Computed values

tetragonal Cu3Se2 (space group P-421m), ε_biax = +2% in the (001) plane
functional: PET-MAD-S 1.6 (machine-learned potential)
energy relative to the unstrained cell: 3.599 meV/atom
mean in-plane stress, positive in tension: 1.678 GPa

orthorhombic Sn2Al2Sr3 (space group Immm), ε_biax = +3% in the (001) plane
functional: MACE-MPA-0 (machine-learned potential)
energy relative to the unstrained cell: 12.21 meV/atom
mean in-plane stress, positive in tension: 1.925 GPa

monoclinic PtHfS4 (space group P2/m), ε_biax = +0.75% in the (100) plane
functional: PET-MAD-S 1.6+D3(BJ) (machine-learned potential)
energy relative to the unstrained cell: 0.964 meV/atom
mean in-plane stress, positive in tension: 0.990 GPa

orthorhombic Ti3HfSi4 (space group Pmmm), ε_biax = +4.5% in the (001) plane
functional: SevenNet-l3i5 (machine-learned potential)
energy relative to the unstrained cell: 15.74 meV/atom
mean in-plane stress, positive in tension: 3.188 GPa

W2GeSi3 (space group Amm2), -1.5% biaxial strain in the (001) plane
functional: MACE-MPA-0 (machine-learned potential)
energy relative to the unstrained cell: 12.15 meV/atom
mean in-plane stress, positive in tension: -9.578 GPa

rhombohedral NbTaLi2O6 (space group R-3), uniaxial strain ε = +1.6% along [1-100]
functional: DFT-PBE
energy relative to the unstrained cell: 1.684 meV/atom
uniaxial stress, positive in tension: 3.381 GPa

orthorhombic TaNb3O8 (space group C222), ε_biax = +2% in the (100) plane
functional: DFT-r2SCAN
energy relative to the unstrained cell: 6.915 meV/atom
mean in-plane stress, positive in tension: 4.771 GPa

monoclinic PdNi3Si4 (space group Pm), uniaxial strain ε = -1.2% along [010]
functional: MACE-MPA-0 (machine-learned potential)
energy relative to the unstrained cell: 0.379 meV/atom
uniaxial stress, positive in tension: -0.791 GPa

rhombohedral Si4GeSn3 (space group R3m), ε_biax = +1.6% in the (0001) plane
functional: PET-MAD-S 1.6 (machine-learned potential)
energy relative to the unstrained cell: 4.694 meV/atom
mean in-plane stress, positive in tension: 1.813 GPa

HfTi2NbN4 (space group P2/m), +1.5% shear strain between [100] and [010]
functional: PET-OMat-S (machine-learned potential)
energy relative to the unstrained cell: 0.952 meV/atom
shear stress: 1.965 GPa

Pt2SnSe6, ultrathin sheet, isotropic in-plane strain of +1%
functional: PET-MAD-S 1.6 (machine-learned potential)
energy relative to the unstrained cell: 2.232 meV/atom
mean in-plane stress, positive in tension: 0.860 N/m

monoclinic VTaTi2Ge2Si6 (space group C2), uniaxial strain ε = -2% along [010]
functional: PET-OMat-S (machine-learned potential)
energy relative to the unstrained cell: 4.719 meV/atom
uniaxial stress, positive in tension: -5.388 GPa